| formula | symmetry | system | theory | substitutional energy [eV] |
|---|---|---|---|---|
| tungsten diarsenide | C2/m, #12 | W-site Te, 1 of 12 replaced | DFT-PBEsol | 3.37 |
| HfFeCo4 | F-43m | Ni substituting for Co, 1 in 16 | MACE-MPA-0 (machine-learned potential) | -0.11 |